DFT results

Ga-site vacancy close to the HfO2/GaAs(110) interface, 3.3 Å deep in GaAs at the lower interface 2, GaAs(110)/HfO2, 4 As neighbours by HSE06 (remark: one site in one model; this method missed its lab check) -> isotropic As-75 hyperfine coupling of the atom with the most spin (charge state 0) 284.7 MHz